Computed values

When a Ga atom (in CH3Ga; bonded to C, and to 2 N of the surface) of reacted GaMe3 (split into CH3Ga (on N) and 2 × CH3 (on Si)) on clean β-Si3N4(10-10) surface (at a coverage of 0.76/nm²) is calculated with HSE06 ΔSCF on r2SCAN+rVV10 geometries (remark: not checked against measurements; other products may be lower), the XPS shift ΔE_B of Ga 2p3/2 relative to Ga with 3 C neighbours in trimethylgallium vapour is 0.75 eV.
When I on S's site in Zn4SeS3 (space group P-43m) (an ordered alloy, with the pure elements as reservoirs) is calculated with r2SCAN with HSE06 band edges (remark: not converged with the cell's size; not checked against measurements), the E_form (E_F at midgap) is 1.27 eV and the defect charge state q (E_F at midgap) is 1 e.
When P on Si's site next to a vacancy of O in HfSiO4 (space group I41/amd) (charge -1, atom: O with 1 P at 1.65 Å and 2 Hf at 2.12 to 2.30 Å, 1.6 Å from the defect) is calculated with HSE06 ΔSCF on r2SCAN geometries (remark: such values missed their lab check), the O 1s core-level shift relative to the perfect crystal is -0.51 eV.
We ran r2SCAN on HSE06 geometries on a missing carbon atom neighboring a vanadium-for-silicon substitution in 4H-silicon carbide (4H polytype, charge -2, spin 1/2, on the hexagonal site of C and the quasi-cubic site of Si, about Cs symmetry, nucleus: C with 4 Si at 1.88 to 1.91 Å, 2.85 Å from the atom with the most spin) (remark: in a test radical the isotropic part was over 25% off the all-electron value) and found that its isotropic ¹³C hyperfine coupling constant is -11.2 MHz and its ¹³C anisotropic hyperfine parameter b (A∥ = a + 2b) is -0.71 MHz.
When the band of the C-C stretch of CH3 bonded to C (one mode per cell) at the reacting site after the step O-MoCl4* + BEt3 → O-MoEtCl3* + BEt2Cl (earlier: MoCl5 binds at O-H and loses Cl as HCl) on Q³ α-cristobalite SiO2(101) surface (4.9 SiOH nm⁻²) (1.6 nm² supercell) is calculated with PBEsol (remark: the product may have lower forms), the mean bond distance of the stretching bonds is 1.521 angstrom.
When an O atom (neighbours Ga at 1.86 Å (which has 5 O), Ga at 1.90 Å (5 O), In at 2.09 Å (5 O)) in amorphous In-Ga oxide (In:Ga = 1:2) (defect-free, quenched sample 8, 1 eV broadening, energy scale calibrated to ZnO's measured peak) is calculated with r2SCAN with a full core hole (remark: such values missed their lab check; a learned potential made the glass), the E_onset (O K-edge, σ = 0.25 Mb) is 532.36 eV, the spectral centroid E_c of the oxygen K-edge absorption in the range 528 to 548 eV is 539.01 eV, the O K-edge XAS peak position (1st of 4 peaks) is 534.1 eV, the energy position of oxygen K-edge XANES peak 2 of 4 is 537.0 eV, the O K-edge photoabsorption peak location (no. 3 of 4) is 540.2 eV and the O K-edge NEXAFS peak position (4th of 4) is 546.7 eV.
We ran r2SCAN on r2SCAN+rVV10 geometries on reacted Sn(NMe2)4 (split into C6H18N3Sn (on In) and C2H6N (on P)) on bare InP (110) substrate (at a coverage of 0.68/nm²) (remark: other products may be lower) and found that its change in the vacuum energy level from the adsorbate-free to the adsorbate-covered surface is -0.50 eV.
We ran RPBE//rev-vdW-DF2 on the surface reaction CH3_ad → CH2_ad + H_ad on Al-terminated Al3Ti(110) in the presence of 12.1 coadsorbed C per nm² (1.4 nm² surface supercell) (remark: the surface itself rearranges; the layer rearranges into a lower form than its reference; the layer has a lower arrangement that the search missed; counts from the reactant's rearranged layer; the search may have missed a lower arrangement of the layer; may include a further rebuilding of the surface) and found that its forward barrier E_a,fwd, referenced to the adsorbed reactant is 1.23 eV.
We ran r2SCAN molecular dynamics on one impact of a neutral 25 eV O atom on bare TiN(100) slab (incident along the normal, aimed at a point 0.1 Å from the highest Ti atom, on a line that passes 0.10 Å from Ti 0.2 Å below the top and 0.10 Å from N 2.2 Å below the top, slab at 0 K) (remark: not checked against measurements; the pseudopotentials make the closest collision's repulsion too high; one trajectory, not a mean) and found that its number of slab bonds that remain broken is 0.00.
When beryllium diffusing by the vacancy mechanism in nickel monoaluminide (space group No. 221) (Al-substitutional, in a pair with V_Al, rich limits at Δμ_i = 0 or zero vacancy formation energy, whichever is reached first, without other compounds) is calculated with RPBE on r2SCAN geometries (remark: the same calculation in r2SCAN missed its lab check; an upper bound; diffusion in real samples may be far faster), the diffusion activation energy at the equilibrium vacancy concentration under Ni-rich conditions is 2.57 eV and the diffusion activation energy at the equilibrium vacancy concentration under Al-rich conditions is 3.61 eV.
When a barium-for-zinc substitution (BaZn) in MgZn7Se8 (space group No. 216) (ordered alloy, Wyckoff position 4b, coordinated by 4 Se at an average distance of 2.47 Å) is calculated with DD-RSH-CAM, the ZPL energy for electron capture by the +1 charge state is 2.80 eV, the Franck-Condon shift d_FC for capture of an electron by a center of charge +1 is 0.36 eV, the avg. phonon energy (e⁻ capture at q = +1) is 16 meV, the lower-bound estimate of the Huang–Rhys parameter S for electron trapping in charge state +1 is 22.1, the classical nonradiative multiphonon (NMP) barrier for electron capture in charge state +1 is 4.09 eV and the peak photon energy emitted if electron capture by the +1 charge state is radiative is 2.44 eV.
When an O atom (bonded to 2 Hf at 2.00 to 2.06 Å and 1 Zn at 2.01 Å; 1.0 Å from the defect's centre; 0.9 Å into the amorphous HfO2 from the interface) at an O vacancy (charge +2; 0.1 Å into the amorphous HfO2 from the interface) in a stack of a-HfO2 on a-In3GaZn2O8 is calculated with r2SCAN ΔSCF on HSE06 geometries (remark: atoms' shifts narrowly missed their lab check; one small model of the interface; includes a wider rearrangement of the stack; atoms move off their sites), the O 1s binding energy shift relative to the average inside the defect-free amorphous HfO2 is 0.93 eV.
When the gas-phase dissociative ionization e⁻ + Zr(OMe)4(PH3) → Zr(OMe)3(PH3)⁺ + OCH3 + 2 e⁻ is calculated with B2GP-PLYP-D3(BJ)//ωB97X-D3(BJ) (remark: not checked against measurements), the minimum energy thermochemically required for the reaction at 0 K is 9.31 eV.
When the band of the O-H stretch of hydrogen-bonded OH bonded to two Zr (the higher in wavenumber of 2 such; 2 modes per cell) at the reacting site after the step O-H* + SiMe3(NMe2) → O-SiMe3* + HNMe2 on hydroxylated (001) face of monoclinic-phase ZrO2 with bridge-bonded OH at an areal density of 7.5 nm⁻² (1.1 nm² supercell) is calculated with PBEsol (remark: not checked against measurements; the product may have lower forms; rough, from few k-points), the IR band intensity per simulation cell (sum over both field directions parallel to the surface) is 2500 km/mol.
When a freestanding 0.74-nm-thick (10-11)-oriented thin film of vanadium disilicide (space group No. 180) (16 atomic layers, symmetric Si termination, as-cut d_12 = 0.60 Å to the subsurface Si layer, T = 300 K, I ∥ [11-2-3]) is calculated with r2SCAN (remark: not checked against measurements; magnetic here, unlike the bulk, perhaps spuriously; functionals differ widely on its moments), the ballistic electrical conductance per unit transverse length is 2.01 G₀/nm, the conductance per unit cross-section in the ballistic limit is 0.210 ×10¹⁵ S/m², the ballistic G/A as a fraction of the bulk value is 0.479, the electrical conductivity normalized to the bulk value for the same constant relaxation time is 0.222 and the relative contribution of the majority spin channel to the total ballistic conductance is 38 %.
When a substitutional tungsten dopant (WC) in carbon (space group No. 227) (q = -1, spin S = 1/2) is calculated with r2SCAN (remark: rough, as its electronic state depends on the k-points; the force constants are rough), the W self-force constant along the softest principal axis is 48.2 eV/Å², the intermediate principal value of the onsite force-constant tensor Φ_ii of the tungsten atom is 49.5 eV/Å² and the on-site spring constant k_max of tungsten in the direction of greatest stiffness is 57.9 eV/Å².
When the band of the Mo-O stretch of O bonded to three Hf and Mo (mixed with the symmetric Mo-F stretch of F bonded to Hf and Mo; one mode per cell) at the reacting site after the step O-H* + MoF6 → O-MoF5* + HF on hydroxylated monoclinic HfO2(-111), with 2.3 terminal OH and 2.3 bridging OH per nm² (1.3 nm² cell) is calculated with PBEsol (remark: not checked against measurements; other bonds also changed, which the equation doesn't show; the product may have lower forms; rough, from few k-points), the IR band intensity per simulation cell (sum over both field directions parallel to the surface) is 56 km/mol.
We ran transition-state theory on PBEsol on one Ru adatom on 0.25 ML Cl/Cu(111) (remark: not checked against measurements; the search for paths was incomplete; a lower route may have been missed; a lower site may have been missed; the adatom is metastable, as it's lower once it enters or rearranges the surface; the added element's arrangement is assumed; the prefactor is assumed, and may be tenfold off) and found that its rate constant k_hop(25 °C) per path, easiest direction is 390000 s⁻¹, its rate constant k_hop(100 °C) per path, easiest direction is 1.4e+07 s⁻¹, its rate constant k_hop(250 °C) per path, easiest direction is 8.6e+08 s⁻¹ and its rate constant k_hop(400 °C) per path, easiest direction is 9.1e+09 s⁻¹.
When an N atom (bonded to 2 C and W, and to Ru of the surface) of intact adsorbed W(NtBu)2(NMe2)2 on bare Ru(0001) (coverage 0.63 per nm²) is calculated with r2SCAN ΔSCF on r2SCAN+rVV10 geometries (remark: not checked against measurements; partly dissociated, with a bond stretched by over 18%; at best metastable, as a reacted form is lower), the core-level N 1s binding-energy shift (relative to N bonded to 2 C and W in gaseous W(NtBu)2(NMe2)2, after adding the adsorbate-free surface's work function) is -0.26 eV, the initial-state part of the N 1s shift (relative to N bonded to 2 C and W in gaseous W(NtBu)2(NMe2)2, after adding the adsorbate-free surface's work function) is 1.97 eV and the final-state (screening) part of the N 1s shift (relative to N bonded to 2 C and W in gaseous W(NtBu)2(NMe2)2, after adding the adsorbate-free surface's work function) is -2.23 eV.
We ran rev-vdW-DF2 on subsurface interstitial O under the Al/Ru-terminated RuAl(110) surface (the most weakly bound atom of an adsorbed layer of 5.3 O atoms/nm² (4 per cell), with the others left on the surface, most stable site 2.15 to 4.3 Å deep) (remark: this method missed its lab check on pure metals) and found that its energy referenced to oxygen adsorbed on the surface is 2.13 eV.
When the vapor-phase conversion of ReCl5 to Re(CH3N(CH3)NH)Cl4 by protonolysis with (CH3)2NNH2 (byproduct HCl) is calculated with transition-state theory with Eckart tunneling on ωB97M-V//ωB97X-D3(BJ) (remark: this method missed its lab check on rates; overstated, as the saddle lies below the reactants; strong spin-orbit coupling is left out), the log10 of the reaction efficiency k/k_coll at 100 °C in the high-pressure limit is 0.0, the log10 of the reaction efficiency k/k_coll at 200 °C in the high-pressure limit is -0.1, the log10 of the reaction efficiency k/k_coll at 300 °C in the high-pressure limit is -0.6 and the log10 of the reaction efficiency k/k_coll at 400 °C in the high-pressure limit is -1.2.
When a chromium-for-aluminum substitution (CrAl) in InAl3P4 (space group No. 215) (alloy with ordered site occupancies) is calculated with HSE06 (remark: this method missed its lab check), the most positive stable charge state is 1 e.
We ran r2SCAN molecular dynamics on a recoiling S atom in WS2 (2H polytype, bonded to 3 W, 150-atom cell at 0 K, at r2SCAN+rVV10's lattice, kicked along [-0.11 -0.89 1 -0.55], 104° from pointing at a bonded neighbour, on a line that passes 1.1 Å from the S atom 4.7 Å ahead) (remark: not checked against measurements) and found that its displacement threshold energy E_d for creating a stable defect of any kind is 15.0 eV and its displacement threshold energy E_d for creating a Frenkel pair of any atom is 15.0 eV.
When the recoil ejection of ZnBr from the surface of amorphous InGaZnO4 slab, bare before O was replaced by 2 Br at 0.9 per nm² (outward-normal kick to the whole ZnBr group incl. shared ligands, 2 Zn-O, 1 Zn-Br and 1 Br-Zn bonds to the surface, Zn 1.53 Å below the highest atom, 1.16 nm² cell, 0 K, one trajectory, 12.58 eV recoil) is calculated with r2SCAN molecular dynamics (remark: a learned potential made the glass), the normal translational energy of ZnBr at t = 106.15 fs is 4.36 eV, the normal translational energy of ZnBr at t = 130.15 fs is 3.07 eV, the normal translational energy of ZnBr at t = 157.14 fs is 2.18 eV and the normal translational energy of ZnBr at t = 187.14 fs is 1.88 eV.
When an In atom (bonded to 5 O; 3.62 Å from the defect) at an O vacancy with one H 4.1 Å away (charge -1; as H on metal; the missing O was bonded to 1 In and 2 Ga; the metals nearest to the vacant site are In at 1.6 Å, In at 1.6 Å, In at 2.9 Å, In at 3.2 Å and Ga at 3.5 Å) in amorphous In-Ga mixed oxide with a molar In-to-Ga ratio of 2:1 is calculated with r2SCAN (remark: not checked against measurements; a learned potential made the glass; metals trap two of the electrons, and in HSE06 such forms are almost never as stable as charge +1; without the cell's charged background, about 0.2 eV higher per unit of positive charge; with the core hole its sign may differ), the initial-state In 1s binding energy relative to the average for indium in the defect-free film is 0.01 eV and the initial-state chemical shift of the In 1s XPS binding energy from the same atom's defect-free value is -0.14 eV.
We ran B3LYP-D4/C-PCM on the intermediate in the aqueous cleavage of the Si-Si bond of Si(OH)3-SiH2F (a cluster model of silicon) by F⁻ (3 further explicit waters, etchant at 1 mol/L, associative path; at this point: adduct) and found that its r(Si–Si_leaving) is 2.341 angstrom, its Si–F distance to the incoming group is 1.812 angstrom and its angle between the newly formed bond and the leaving-group bond is 80 °.
We ran HSE06-D3(BJ)//r2SCAN+rVV10 with a ωB97M-V cluster correction on the reaction Si3H8(g) → Si2H5* + SiH3* (dissociative adsorption; Si2H5 goes to the Ge atom and SiH3 to the Sn atom) at neighbouring atoms of two dimers in one row (bare Ge and bare Sn) on hydrogen-passivated (2×1) reconstruction of the germanium (001) surface, outside the reaction site (surface cell area 2.56 nm²) (remark: not checked against measurements) and found that its ΔE_ads before reaction (negative if bound) is -0.77 eV and its reaction energy relative to the separated reactants is -2.26 eV.
When antipolar orthorhombic (Pbca) HfO2 with Er on 6.25% of the cation sites and compensating vacancies on 1.56% of the O sites (clamped to the polar phase's (001) plane at 0% biaxial strain, in its own lowest orientation, one quasi-random Hf30Er2O63 cell) is calculated with HSE06 on r2SCAN+rVV10 geometries (remark: not checked against measurements; 4f levels left out), the highest occupied state relative to that of the polar Pca2_1 film (anion alignment) is -0.12 eV and the conduction band minimum relative to that of the polar Pca21 film (aligned at the anions) is 0.46 eV.
We ran r2SCAN+rVV10 on Ag/Al(111) (single adatom, 3% biaxial tensile strain) (remark: not checked against measurements) and found that its activation energy for adatom hopping along the easiest direction is 0.068 eV and its E_a for exchange with a surface atom is 0.516 eV.
When H* on Rh(211) with 7.5 pre-adsorbed C* per nm² (1.07 nm² surface supercell) is calculated with rev-vdW-DF2 (remark: this method missed its lab check on clean surfaces; the surface itself rearranges; the search may have missed a lower arrangement of the layer; may include a further rebuilding of the surface), the ΔE_form, H2(g) reference is -0.60 eV and the change in adsorption energy relative to the clean surface (positive = weaker binding) is -0.03 eV.
We ran HSE06 on r2SCAN geometries on an O atom (bonded to 3 In and 1 Ga; 2.79 Å from the defect) at an O vacancy (charge 0; the missing O was bonded to 2 Ga and 1 Zn; nearest metals Ga at 1.5 Å, Ga at 1.7 Å, Zn at 2.1 Å, Ga at 3.2 Å and In at 3.5 Å) in amorphous In-Ga-Zn oxide (In:Ga:Zn = 10:1:1) (remark: such values missed their lab check; a learned potential made the glass; it may ionize in a larger cell) and found that its ¹⁷O quadrupolar coupling constant C_Q is -2.36 MHz.
When the sublimation 1/2 Al2(C7H17N2O)2(Me)4(s) → AlC9H23N2O(g) (C7H17N2O has SMILES CN(C)CC([O-])CN(C)C) (molecular crystal, P-1, 1 formula unit per primitive cell, model packing from the In analogue (not observed), disordered crystal approximated by an ordered cell) is calculated with PBE0-D4//rev-vdW-DF2 (remark: the same calculation in rev-vdW-DF2 missed its lab check on differences between like compounds), the sublimation enthalpy ΔH_sub at 298 K is 113.0 kJ mol⁻¹.